Calculated properties

bilayer of GaSe-type GaInSe2 (Se-Ga-In-Se from the bottom) on GaSe-type GaInSe2 (Se-In-Ga-Se from the bottom) in AbbA AccA stacking, stacking order: bottom → top, anions: uppercase by r2SCAN+rVV10 (remark: not checked against measurements) -> energy vs. the AbbA BaaB stacking 77.11 meV per unit cell, interlayer distance between facing atomic planes 3.971 angstrom
a bilayer of GaSe-type GaInS2 (S-Ga-In-S from the bottom) on GaSe-type GaInS2 (S-In-Ga-S from the bottom) in AbbA CbbC stacking, sites lettered from the bottom, anions in capitals by optB86b-vdW (remark: not checked against measurements) -> energy vs. the AbbA BaaB stacking -4.51 meV per unit cell, interlayer distance between facing atomic planes 3.011 angstrom, interlayer C-mode frequency (rigid-layer approximation) 17.1 cm⁻¹, ω_LBM (rigid layers) 26.9 cm⁻¹